Simulation summary

Crystal & Space group & System & Theory & Remark & Enthalpy of formation [eV atom⁻¹] & measured \\
\hline
TaPtSe4 & P2/m & - & optB88-vdW & - & -0.50 & - \\
KScSn2O6 & P4/mmm & - & DFT-PBEsol & - & -1.94 & - \\
Nb2CN & Imma & - & PET-OMAD-S (machine-learned potential) & - & -0.93 & - \\
Ni2Pd2Si3Ge & Pm & - & DFT-PBE & - & -0.44 & - \\
IrCo2Si6 & Immm & - & DFT-r2SCAN & doubtful: it includes the strain energy of another functional's geometry & -0.44 & - \\
CrCoSn2 & P2/m & - & DFT-PBEsol & - & 0.03 & - \\
Nb2Sn2S3Se5 & P3m1 & - & SevenNet-l3i5 (machine-learned potential) & doubtful: it includes the strain energy of another functional's geometry & -0.43 & - \\
Ag5InBiO6 & P312 & - & MACE-MPA-0 (machine-learned potential) & - & -0.75 & - \\
W3Ru2Si10 & C2/m & - & DFT-PBE & - & -0.30 & - \\
Ga2AlInSe6 & Cm & - & SevenNet-l3i5 (machine-learned potential) & - & -0.56 & - \\
RuNiCuAl & P4mm & - & RPBE & - & -0.20 & - \\
Ta2Ir3Pt3B2 & P4mm & - & MACE-MPA-0 (machine-learned potential) & - & -0.26 & - \\
LiCuF2 & P4/mmm & - & SevenNet-l3i5 (machine-learned potential) & doubtful: it relaxed to a cell whose proportions differ from the given one's by over 8% & -1.86 & - \\
Nb4CN3 & Pmn21 & - & DFT-PBE & - & -1.01 & - \\
FeCoB & Fmmm & - & DFT (LDA) & doubtful: it includes the strain energy of another functional's geometry & -0.37 & - \\
ZrSnS3Se & P3m1 & - & DFT (LDA) & doubtful: it includes the strain energy of another functional's geometry & -1.01 & - \\
Co3ISn2N & R3m & - & DFT-PBEsol & - & 0.04 & - \\
SnWS5 & C2 & - & DFT-r2SCAN & doubtful: it includes the strain energy of another functional's geometry & -0.31 & - \\
ZnO & P42/mnm & - & DFT (LDA) & - & -1.69 & ZnO (P63mc): formation enthalpy -350.46 kJ/mol (single crystal, 298.15 K, calorimetry) \\
Ge3Si3N8 & R-3m & - & rSCAN & doubtful: it includes the strain energy of another functional's geometry & -0.66 & - \\
CuHgS2 & P-6m2 & - & r²SCAN+D3(BJ) & doubtful: it includes the strain energy of another functional's geometry & -0.03 & - \\
WMoSi4 & C2/m & - & PET-MAD-S 1.6 (machine-learned potential) & - & -0.39 & - \\
GeSiCSn & P3m1 & - & DFT (LDA) & - & 0.44 & - \\
PdAu2In3 & R3m & - & DFT-PBE & - & -0.21 & - \\
SnPb4Ge5 & I-4 & - & DFT-PBEsol & - & 0.24 & - \\
Sb4NBr & P3m1 & - & rev-vdW-DF2 & - & 0.17 & - \\
Na2La2Sb2O & Imm2 & - & MACE-MPA-0 (machine-learned potential) & - & -1.46 & - \\
RuIrCuAl & P4mm & - & rSCAN & - & -0.21 & - \\
Zr4Se4TeS3 & - & two-dimensional crystal & DFT-PBEsol & - & -1.35 & - \\
K3SbS4 & I-43m & - & PET-MAD-S 1.6 (machine-learned potential) & - & -1.09 & - \\
Sr2RuTaO6 & P4/mmm & - & DFT-PBE & - & -2.57 & - \\
Ba2SnO4 & I4/mmm & - & DFT-PBEsol & doubtful: it includes the strain energy of another functional's geometry & -2.41 & - \\